We ran GGA-PBEsol on an aluminum atom occupying a gallium lattice site (Al_{Ga}) in GaMoTa2 [P4/mmm] (on 1 of 8 sublattice sites) and found that its substitution energy is 0.13 eV. We ran r²SCAN on a selenium atom occupying a phosphorus lattice site (Se_{P}) (site 2 of 2) in ordered HgGeP1.5As0.5 [C2] (on 1 of 12 sublattice sites) (remark: doubtful) and found that its substitution energy is 0.12 eV. We ran r²SCAN on a tungsten atom occupying a zirconium lattice site (W_{Zr}) (site 2 of 2) in Zr3Hf4N8 [C2/m] (on 1 of 6 sublattice sites) and found that its substitution energy is 4.05 eV. We ran AM05 on a gold atom occupying a cadmium lattice site (Au_{Cd}) in CdBeSi2As4 [I-4] (on 1 of 4 sublattice sites) (remark: doubtful: it includes the strain energy of another functional's geometry) and found that its substitution energy is 0.67 eV. When a germanium atom occupying a nitrogen lattice site (Ge_{N}) (site 3 of 4) in In3N2P [P1] (on 1 of 8 sublattice sites) is calculated with r2SCAN+D3(BJ)-ATM, the substitution energy is 1.04 eV. When a gallium atom occupying a silicon lattice site (Ga_{Si}) in thortveitite-type indium pyrosilicate (on 1 of 8 sublattice sites) is calculated with GGA-PBEsol, the substitution energy is 5.67 eV. We ran LAK on a radium atom occupying a cesium lattice site (Ra_{Cs}) in cubic caesium potassium antimonide (on 1 of 8 sublattice sites) (remark: doubtful: it includes the strain energy of another functional's geometry) and found that its substitution energy is 1.00 eV. When a chlorine atom occupying a selenium lattice site (Cl_{Se}) (next to 1 Mg and 3 Sc) in Sc4YMgSe8 [R3m] (on 1 of 16 sublattice sites) is calculated with r²SCAN, the substitution energy is 0.38 eV. When a sulfur atom occupying a carbon lattice site (S_{C}) (site 1 of 3) in Zr2Hf3C3N2 [Cm] (on 1 of 9 sublattice sites) is calculated with GGA-PBEsol, the substitution energy is -0.07 eV. When an aluminum atom occupying a gallium lattice site (Al_{Ga}) in GaKSb4 [Pnma] (on 1 of 8 sublattice sites) is calculated with SevenNet-l3i5 (machine-learned potential), the substitution energy is 0.01 eV. When a lead atom occupying a calcium lattice site (Pb_{Ca}) in YCaSe2 [P4/mmm] (on 1 of 8 sublattice sites) is calculated with r²SCAN, the substitution energy is 3.91 eV. When a rhodium atom occupying a cobalt lattice site (Rh_{Co}) in PdCoP [P4/nmm] (on 1 of 8 sublattice sites) is calculated with HSE, the substitution energy is -0.77 eV. We ran HSE on a bismuth atom occupying a silicon lattice site (Bi_{Si}) in barium silicide [P4_332] (on 1 of 32 sublattice sites) and found that its substitution energy is 0.53 eV. We ran HSE on Ni substituting for Cu in Mg2IrCuO6 [R3] (1 in 4) (remark: doubtful: the cells may be in different spin or electronic states, so their differences needn't come from the stated change) and found that its substitution energy is -7.79 eV. When a titanium atom occupying a zirconium lattice site (Ti_{Zr}) in cesium metazirconate [Cmcm] (on 1 of 6 sublattice sites) is calculated with HSE, the substitution energy is 0.44 eV. When Mo substituting for V in Y2VIr3 [R-3m] (1 in 4) is calculated with r²SCAN, the substitution energy is 0.69 eV.